First-principles data

At the r2SCANh level, ordered Mg$_{0.9375}$Zn$_{0.0625}$SnO$_3$ (R3) shows a total magnetic moment per atom of 0.00 μ_B/atom.
According to PBEsol, the (0001) Ti$_3$C$_2$Sb surface (P6$_3$/mmc) has an electron work function of 5.09 eV.
At the r2SCAN+rVV10 level, MnNi$_4$ (Cmmm) shows a bulk modulus B of 203 GPa.
According to r2SCAN, the (010) Ni$_3$GeS surface (Pmc2$_1$) has a r²SCAN adsorption energy of H$_2$O of -0.67 eV, a r²SCAN adsorption energy of NH$_3$ of -1.07 eV and an E$_{ads}$(H$_2$O) − E$_{ads}$(NH$_3$) (r2SCAN) of 0.394 eV.
According to r2SCAN, Rh$_{34}$SiS$_{30}$ (Pm-3m) (ISPIN = 1) has a mean atomic volume of 15.3 Å³ per atom.
At the r2SCAN level, Y$_7$Cu$_3$Te$_{12}$ (P1) shows a volumetric mass density of 5.65 g/cc, a formation energy with respect to competing phases of 17 meV atom⁻¹ and a cohesive energy (E$_{coh}$) of 4.43 eV per atom.
At the r2SCAN level, Tb$_2$Zn$_2$Ga$_3$ (Cmcm) shows an E$_f$ of -0.63 eV per atom.
According to r2SCAN, a neutral C vacancy in Ti2VC3 (Immm) (C-rich) has a formation energy of 0.10 eV.
According to r2SCAN, the (041) surface of Sr7Pb3N2 (Cmmm) has a specific surface energy of 0.67 J m⁻².
At the r2SCAN+rVV10 level, Ga$_2$AlAsTe$_3$ (Pc) shows a mean atomic volume of 28.3 Å³ per atom.
At the HSE06 level, K$_2$ZnGeH(SH)S$_3$ (P-1) shows a calculated E$_g$ of 4.12 eV.
At the r2SCAN level, Ti3Ga4 (I4/mmm) shows a volumetric mass density of 6.27 g/cc, a formation energy with respect to competing phases of 51 meV atom⁻¹, a cohesive energy (E$_{coh}$) of 4.09 eV per atom and a density of states at the Fermi level of 0.70 per eV per atom.
According to r2SCAN, TiPtSi (Pnma) has an E$_f$ of -1.07 eV per atom.
At the r2SCAN+rVV10 level, Pb$_3$Te$_2$Se (P-3m1) shows a mean atomic volume of 32.3 Å³ per atom.
At the r2SCAN level, the (101) SrZn$_5$ surface (Pnma) (remark: on (101), C next to Sr, H to Sr and Zn) shows a dissociation barrier of adsorbed CH$_4$ (r2SCAN) of 1.62 eV, a DFT-r2SCAN reaction barrier for CH$_4$ dissociation starting from the free molecule and clean surface of 1.419 eV and a transition-state energy E$_{TS}$ for dissociative adsorption of CH$_4$ (r²SCAN) of 1.42 eV.
According to r2SCAN+rVV10, KBa$_2$I$_5$ (P2$_1$/c) has a bulk modulus B of 17 GPa.